Simulation summary

Within harmonic transition-state theory on rev-vdW-DF2, O2* → 2 O* on PF3-precovered Ru(0001) (2.9 PF3/nm²) (supercell area of 1.02 nm²) (remark: this method missed its lab check on clean surfaces' barriers; any barrier to entering the layer is left out; the saddle is mainly another motion than the bond's breaking) is found to have a log₁₀ of the reaction probability per gas-surface collision at 300 °C, without blocking by the layer of 0.0.